Simulation summary

HSE06 (relaxed in HSE06) predicts that O_i in a-In-Ga-Zn-O (In:Ga:Zn = 10:1:1) (site-averaged) (remark: a learned potential made the glass; not checked against measurements, and a related check on crystals missed) has a trap depth Ec − Et (0/-1) of 0.25 eV. r²SCAN + T-matrix and Boltzmann transport predicts that Pd_{Zn} in ZnO (zinc oxide) (charge state +1, 3 unpaired electrons, free-carrier scattering neglected, defect concentration 1 × 10²⁰ cm⁻³) (remark: this method missed its lab check on dopants that give free carriers; the defect's scattering is probably a little low; leaves out scattering by the defect's spin or reorientation) has a lattice thermal conductivity perpendicular to the c axis at 300 K of 31.0 W m-1 K-1 and a lattice thermal conductivity along the c axis at 300 K of 34.2 W m-1 K-1. rev-vdW-DF2//r²SCAN+rVV10 predicts that the etch step (*Ge)2(*GeF)GeF + MeOH(g) → (*Ge)2(*GeF)Ge(OCH3) + HF(g) (MeOH replacing F) on Ge(100)-(2×1), with one F on each dimer atom (1.28 nm² cell) (remark: r2SCAN+rVV10 missed its lab check on barriers) has an energy barrier from the adsorbed reactants to the transition state of 0.30 eV, a ΔETS vs. isolated reactants of -0.39 eV, a reverse activation energy relative to the adsorbed products of 0.27 eV and a largest forward energy span between any two states of the reaction profile, including desorption of 0.64 eV. DFT-r2SCAN predicts that a Ga atom (bonded to 4 O; to 5 O without the defect; 2.58 Å from the defect) at an O vacancy with one H 2.0 Å away (charge -1; as H on metal; the missing O was bonded to 1 In and 2 Ga; the metals nearest to the vacant site are In at 1.5 Å, Ga at 2.0 Å, Ga at 2.6 Å, Zn at 3.3 Å and Ga at 3.4 Å) in amorphous 2:3:1 indium-gallium-zinc oxide (remark: such values missed their lab check; a learned potential made the glass; it may ionize in a larger cell; metals trap two of the electrons, and in HSE06 such forms are almost never as stable as charge +1) has a NQCC C_Q for Ga-71 of 16.1 MHz and an EFG asymmetry parameter η of 0.55. RPBE on rescaled rev-vdW-DF2 geometries gives Cl/NbSi2(10-12) (Si-terminated surface) (Cl coverage 1.0 atoms/nm², lowest-energy site) (remark: the same calculation in rev-vdW-DF2 missed its lab check on pure metals; a host atom moved far off its site) an E_ads (Cl, ref. HCl − ½ H2 gas), negative if exothermic of -0.85 eV. DFT-r2SCAN predicts that an In atom (bonded to 6 O; 3.17 Å from the defect) at interstitial H (charge +1; as a hydroxyl; nearest metals Ga at 2.4 Å, In at 2.6 Å, In at 2.7 Å, In at 2.9 Å and In at 3.1 Å) in amorphous In-Ga oxide (In:Ga = 3:1) (remark: not checked against measurements; a learned potential made the glass; without the cell's charged background, about 0.2 eV higher per unit of positive charge; with the core hole its sign may differ) has an initial-state In 1s core-level binding energy shift relative to the In average in the defect-free film of -0.22 eV and an initial-state In 1s core-level shift (CLS) from the same atom's binding energy in the pristine structure of 0.13 eV. HSE06 on r²SCAN geometries predicts that a hydroxyl's O at interstitial H (charge +1) in amorphous 1:2:1 indium-gallium-zinc oxide (remark: such values missed their lab check; a learned potential made the glass; some sites include a lasting rearrangement of the glass) has a mean magnitude of the ¹⁷O quadrupolar coupling constant C_Q over 32 sites of 6.16 MHz, a smallest magnitude of C_Q = e²qQ/h for ¹⁷O among 32 sites of 4.55 MHz, a maximum magnitude of the ¹⁷O quadrupolar coupling constant C_Q over 32 sites of 8.08 MHz, a site-to-site variation in the absolute ¹⁷O quadrupole coupling constant C_Q (1σ, 32 sites) of 0.96 MHz, a ¹⁷O quadrupole coupling constant magnitude C_Q averaged over the 8 sites where the ¹⁷O bonds to 2 Ga of 6.89 MHz and a ¹⁷O C_Q magnitude (mean of the 5 sites with 1 Ga and 1 Zn neighbors) of 5.99 MHz. DFT-HSE06 gives oxygen vacancy in amorphous In–Sn–O (In:Sn = 5:1) (5-site average, 2 In + 1 Sn around O, EF = E_CBM, chemical potential from ½O2) (remark: a learned potential made the glass; not checked against measurements; some of its traps are shallow in r2SCAN, and may ionise in a larger cell; at some sites another trap is over 1 eV lower) a formation energy at charge 0 of 3.02 eV. binary-encounter-Bethe (BEB) theory on G0W0 levels//ωB97X-D3(BJ) predicts that gaseous WSCl4 (name: tetrachlorosulfidotungsten) (remark: not checked against measurements) has a k_ion (Maxwellian electrons, kBT = 2 eV) of 4.5e-16 m³/s, a k_ion (Maxwellian electrons, kBT = 3 eV) of 4.3e-15 m³/s, a k_ion (Maxwellian electrons, kBT = 5 eV) of 3.1e-14 m³/s and a k_ion (Maxwellian electrons, kBT = 10 eV) of 1.6e-13 m³/s. PBEsol on HSE06 geometries gives Ba_{Hf}–Nb_{Hf} in baddeleyite-type hafnium oxide (charge 0, spin 1/2, about C1 symmetry, nucleus: Hf with 7 O at 1.97 to 2.46 Å, 2.26 Å from the atom with the most spin) (remark: this charge is never the stable one) a Voronoi spin population of the atom of -0.009 electrons. a mean-field microkinetic model on r²SCAN+rVV10//rev-vdW-DF2 (worse than guessing on published processes) predicts that thermal ALD Ru on Ru(0001), pulse sequence RuH2(PF3)4 → O2 → NH3 (doses: 10 Pa for 2 s then 100 Pa for 10 s then 100 Pa for 10 s, with 5 s purges) (remark: this model missed its lab check; unlimited, CVD-like growth from an endless supply of gas; not yet steady) has a net Ru growth per cycle at 200 °C of 0.60 atoms/nm². DFT-HSE06 predicts that Zn on Hf's site near the interface of amorphous HfO2 on amorphous InGaZn4O7 (1.0 Å into the amorphous HfO2 from interface 2, at a site bonded to 7 O) (remark: one site in one model; a metastable level; involves a charge at which the stack's own anions bond to each other; this method missed its lab check) has an Et − Ev (0/-1), a-InGaZn4O7 of 2.26 eV, a (0/-1) charge transition level below the CBM of amorphous InGaZn4O7 of 0.21 eV, an Et − Ev (0/-1), a-HfO2 of 2.25 eV and a (0/-1) charge transition level below the CBM of amorphous HfO2 of 3.30 eV. LAK on r²SCAN geometries gives InP (F-43m) with Tl on 3.12% of the In sites (6.1×10²⁰ cm⁻³) (periodic array of neutral dopants, at the undoped r2SCAN+rVV10 lattice, no spin-orbit coupling) (remark: not checked against measurements) a doping-induced valence band edge shift (aligned at the host cores) of 0.016 eV, a spectral weight PKm(k) of the valence band edge state of 100 %, a thallium character of the valence band edge of 1.0 %, an EC(doped) − EC(undoped) with the host cores aligned of -0.068 eV, a Bloch spectral weight of the CB edge of 95 % and a projection of the CBM state onto Tl of 5.4 %. DFT-HSE06 predicts that Ni on Mg's site in MgO (Fm-3m) (charge +1, spin 1/2, about D4h symmetry, nucleus: O with 1 Ni at 1.95 Å and 5 Mg at 2.11 to 2.31 Å, 1.95 Å from the atom with the most spin, mean of 4 alike) has an isotropic part of the ¹⁷O hyperfine tensor of -8.41 MHz, an anisotropic ¹⁷O hyperfine coupling constant b (A∥ = a + 2b) of 2.87 MHz, an e²qQ/h for ¹⁷O of -5.67 MHz, an EFG asymmetry parameter η of 0.04, a Voronoi spin population of the atom of -0.028 electrons and a PAW-sphere s spin population of the atom of 0.001 electrons. r²SCAN+rVV10 predicts that the band of the N-H stretch of hydrogen-bonded NH bonded to two Si (one mode per cell) at the reacting site before the step O-H* + Hf(NMe2)4 → O-Hf(NMe2)3* + HNMe2 on β-Si3N4(0001) with 6.0 OH and 6.0 NH per nm² (1.5 nm² cell) has an average interatomic distance in the bonds that stretch of 1.021 Å, a longitudinal Cartesian force constant between the bonded atoms of 38.4 eV/Å² and a H-bond length d(H···O) of 2.20 Å. DD-PBE0 gives F at an interstitial site in low-density amorphous InGaZnO4, ρ = 4.75 g cm⁻³ (site where it relaxes to a fluoride ion in charge state -1, F coordinated to two In atoms at 2.14 and 2.22 Å, EF at the CBM, relative to ½F2) (remark: a learned potential made the glass; not checked against measurements; one site in one model) a formation energy at charge -1 of -3.91 eV. DFT-r2SCAN predicts that tetragonal (P42/nmc) HfO2 with Ca on 3.12% of the cation sites and Mo on 3.12% of the cation sites (stress-free, one quasi-random Hf30CaMoO64 cell) (remark: the same calculation in r2SCAN+rVV10 missed its lab check; the tetragonal cell is distorted, and is tetragonal only on average; linear only in small fields) has a tr(ε^S)/3 (static, relative) of 47.2, a lowest principal clamped static permittivity ε^S of 20.3, an intermediate principal static dielectric constant (strain-clamped) of 55.2 and a largest principal low-frequency dielectric constant, clamped (fixed strain) of 66.0. PBEsol on HSE06 geometries predicts that Ti_{Ga} in GaP (gallium phosphide) (charge -1, spin 1, about Td symmetry, nucleus: Ti with 4 P at 2.45 Å, part of the defect and with the most spin) (remark: not checked against measurements) has a CQ(⁴⁷Ti) of 0.00 MHz. transition-state theory on RPBE//r²SCAN+rVV10 predicts that the etch step (*O)Si(CH3)3 + HF(g) + H2O(g) → (*O)SiF(CH3)2 + CH4(g) + H2O(g) (HF replacing CH3, with H2O as the proton's relay) on silylated alpha-cristobalite SiO2 (101) surface, 2.4 O-SiMe3 and 2.4 OH per square nanometer (1.63 nm^2 surface supercell) (remark: r2SCAN+rVV10 missed its lab check on barriers; a higher saddle may lie on the way) has a log10 of the rate constant (s⁻¹) from the adsorbed state at 25 °C of -30.4, a log10 of the rate constant (s⁻¹) from the adsorbed state at 250 °C of -12.2 and a log10 of the rate constant (s⁻¹) from the adsorbed state at 600 °C of -2.5. ωB97X-D3(BJ) predicts that the reactant complex of the gas-phase protonolysis Pt(acac)2 + HN(CH3)2 → Pt(N(CH3)2)(acac) + Hacac (singlet; Hacac: acetylacetone (enol), acac: acetylacetonate) has a S − S(separated reactants) at 298 K and 1 bar of -154.0 J/(mol K) and a total Hirshfeld charge of the reactant 1 fragment of -0.22 e. rev-vdW-DF2 predicts that the band of the umbrella of CH3 bonded to O (one mode per cell) at the reacting site before the step OMe* → H2C=O* + H* (earlier: OMe is adsorbed alone) on clean (110) surface of molybdenum (supercell cross-section 1.1 nm²) (remark: such values missed their lab check in r2SCAN+rVV10) has a harmonic vibrational frequency of 1400 1/cm. r²SCAN+rVV10 on r²SCAN geometries gives one Ta interstitial in carbon-doped oxide (SiCOH) with one in four bridges being CH2 (EF − E_VBM = Eg/2) (remark: not checked against measurements; the glass is a bond-switching model; no lower charge was tried) a thermodynamically stable charge state of 0.00 e. DFT-r2SCAN gives interstitial bromine diffusion in GaAs (gallium arsenide) (path: the lowest for long-range travel, charge +1) (remark: this method missed its lab check) a lowest principal value of the migration dipole tensor, P_saddle − ⟨P_ground⟩ with the ground state averaged over its orientations (positive when it dilates the lattice) of -0.7 eV, a middle principal value of the elastic dipole difference between the transition state and the orientational average of the ground state, positive for expansion of -0.1 eV and a largest eigenvalue of ΔPij = Pij(saddle) − ⟨Pij(ground state)⟩ averaged over orientations (positive for lattice expansion) of 7.3 eV. LAK ΔSCF on r²SCAN geometries gives an In atom (with a share of the trapped electrons; neighbours O at 2.10, 2.14 and 2.41 Å; nearest metal Zn at 2.80 Å; 1.52 Å from the defect) at an O vacancy (charge 0; the missing O was bonded to 3 In and 2 Zn; nearest metals In at 1.5 Å, In at 2.3 Å, In at 2.4 Å, Zn at 2.4 Å and Zn at 2.5 Å) in amorphous 4:1:1 indium-gallium-zinc oxide (remark: not checked against measurements; a learned potential made the glass) an EB(In 3d) − ⟨EB(In 3d, defect-free film)⟩ of 0.11 eV.